Simulation summary

We ran DFT (r2SCAN) on orthorhombic AlBePd39Sc7Sn8 in Imm2 and found that its formation energy from the elements is -0.7 eV/atom.
When cubic Ni8O7 in Fm-3m is calculated with DFT (r2SCAN), the formation energy from the elements is -1.0 eV/atom.